| crystal | space group | system | method | result |
|---|---|---|---|---|
| HfTaNbN3 | Cm | - | DFT (PBE) | calculated bandgap energy 0.00 eV |
| Pb4 Se7 Sn3 | R-3m | R-3m order with 43% unlike pairs | MACE-MPA-0 (machine-learned potential) | V/N 29.1 Å^3/atom |
| In3 S1 Se2 | Cm | -1% biaxial strain in the (100) plane | PBE+D3(BJ) | maximum first-shell bond length around indium 2.793 Å; strain perpendicular to the (100) plane 0.648 % |
| Bi1 Mn2 O6 Sr1 | I4mm | -1.2% uniaxial strain along [100] | r2SCAN meta-GGA | length of lattice vector c 7.822 Å; calculated density 7.235 g cm⁻³; average nearest-neighbor distance 2.027 Å; shortest Sr–X distance (X in the first shell) 2.676 Å; maximum first-shell bond length around strontium 2.818 Å; mean lateral strain ε_lat 0.310 % |